Computed values

Q: What does r²SCAN give for substitutional P on the As site at the As core of a Lomer dislocation in cubic gallium arsenide (F-43m) (Burgers vector 1/2⟨110⟩, line along ⟨110⟩, glide plane (001), core structure: 5/7 ring, one defect per 16.0 Å of line) (remark: the crystal between the cell's cores is strongly sheared)?
A: The distance from P to its nearest atom (at the core, charge 0) is 2.29 Å, the Löwdin charge of P (at the core, charge 0) is -0.07 e, the distance of its best site from the core's centre (charge 0) is 4.3 Å and the excess Voronoi volume of its best site in the clean core (charge 0) is -10.4 %.